Computed values

- Sc3Au2Ga4 (C2/m), (001) surface, 14.6 Å film: HSE12s work function 4.15 eV
- PtAu4Ag (Cmmm), neutral Au-on-Ag antisite, 36-atom cell: DFT-r2SCAN density of states within about 0.4 eV of the Fermi level 0.280 states/eV per atom
- Pd8AuIn2 (C2/m), (001) surface, 18.1 Å film: r2SCAN+SOC (remark: doubtful: it includes the strain energy of another functional's geometry) surface energy 1.49 J/m²
- CuNiAl$_{12}$ (No. 148): DFT-PBEsol density of states within about 0.4 eV of the Fermi level 0.398 states/eV per atom, energy of mixing from NiAl6 and CuAl6 in the R-3 structure -0.438 meV/atom